Computed values

Task: estimate the HSE06-D3//r2SCAN+rVV10 result for EtI adsorbed on α-cristobalite SiO2(101) with 4.9 single silanols per nm² (non-dissociative adsorption, θ = 0.61 nm⁻²) (remark: the same calculation in r2SCAN+rVV10 missed its lab check).
Answer: adsorption energy, defined as E(adsorbate/surface) − E(surface) − E(free adsorbate) -0.59 eV

Q: What does HSE06-D3//r2SCAN+rVV10 give for TiCl4 adsorbed on germanium (100)-(2×1) with one SH and one H on every dimer, the SH groups lined up on the same side of the row (non-dissociative adsorption, θ = 0.78 nm⁻²) (remark: not checked against measurements)?
A: The adsorption energy, defined as E(adsorbate/surface) − E(surface) − E(free adsorbate) is -0.71 eV.

Q: What does HSE06-D3//r2SCAN+rVV10 give for benzene adsorbed on Si(100)-(2×1), with one H on each dimer atom (coverage 0.85 per nm², intact) (remark: not checked against measurements)?
A: The adsorption energy, defined as E(adsorbate/surface) − E(surface) − E(free adsorbate) is -0.36 eV.

Q: What does HSE06-D3//r2SCAN+rVV10 give for SiH2I2 adsorbed on the clean InP(110) surface (non-dissociative adsorption, θ = 0.68 nm⁻²) (remark: the same calculation in r2SCAN+rVV10 missed its lab check; at best metastable, as a reacted form is lower in r2SCAN+rVV10)?
A: The adsorption energy, defined as E(adsorbate/surface) − E(surface) − E(free adsorbate) is -1.27 eV.

Task: estimate the optB88-vdW//rev-vdW-DF2 result for CH2CCH2(ads) on Ru(10-11) (remark: the same calculation in rev-vdW-DF2 missed its lab check).
Answer: energy of adsorption (negative = exothermic) -2.69 eV and energy of formation from CH4(g) and H2(g) 1.96 eV

Task: estimate the ωB97M-V//r2SCAN+rVV10 result for 2-butyne adsorbed on hydroxylated α-Al2O3(0001), with 15.3 bridging OH per nm² (non-dissociative adsorption, θ = 0.73 nm⁻²) (remark: not checked against measurements).
Answer: adsorption energy, defined as E(adsorbate/surface) − E(surface) − E(free adsorbate) -0.57 eV

Task: estimate the vdW-DF2 result for SiH2(NMe2)2 adsorbed on bare RuAl(110) (non-dissociative adsorption, θ = 1.00 nm⁻²) (remark: the same calculation in r2SCAN+rVV10 missed its lab check; at best metastable, as a reacted form is lower in r2SCAN+rVV10).
Answer: adsorption energy, defined as E(adsorbate/surface) − E(surface) − E(free adsorbate) -0.46 eV

Q: What does HSE06-D3//r2SCAN+rVV10 give for H2O adsorbed on hydroxylated monoclinic HfO2(-111), with 2.3 terminal OH, 2.3 bridging OH and 2.3 H2O per nm² (coverage 0.76 per nm², intact) (remark: not checked against measurements)?
A: The adsorption energy, defined as E(adsorbate/surface) − E(surface) − E(free adsorbate) is -1.01 eV.

Task: estimate the r2SCAN+rVV10//rev-vdW-DF2 result for NH3 adsorbed on Mo(110) (remark: the same calculation in rev-vdW-DF2 missed its lab check).
Answer: energy of adsorption (negative = exothermic) -1.21 eV

Task: estimate the rev-vdW-DF2 result for HF on O-terminated TiN(111), with 1 ML O in the next-layer N sites and 1/3 of the O atoms capped by H (non-dissociative adsorption, θ = 1.08 nm⁻²) (remark: not checked against measurements; an idealized termination).
Answer: adsorption energy, defined as E(adsorbate/surface) − E(surface) − E(free adsorbate) -0.62 eV

Task: estimate the rev-vdW-DF2 result for AlH3(N(CH3)3) adsorbed on Al/Ni-terminated NiAl(110) precovered with 6.4 Cl per nm² (lateral cell area: 0.94 nm²) (remark: this method missed its lab check on clean surfaces; the layer rearranges into a higher form than its reference, and a lower one may exist; the search may have missed a lower arrangement of the layer).
Answer: energy of adsorption (negative = exothermic) -2.66 eV and shift in adsorption energy vs. the clean surface (positive if weaker) -0.72 eV

Task: estimate the RPBE//rev-vdW-DF2 result for O3 on Cl-precovered Rh(111) (6.0 Cl/nm²) (lateral cell area: 1.01 nm²) (remark: the same calculation in rev-vdW-DF2 missed its lab check on clean surfaces; an adsorbed state may be short-lived; it may split as it lands).
Answer: energy of adsorption (negative = exothermic) -1.16 eV